Simulation summary

Mg-Sc-Sn compound Mg2ScSn (space group No. 123) by PET-OMat-S (machine-learned potential) (remark: without LO-TO splitting) -> highest zone-center phonon frequency 264 cm-1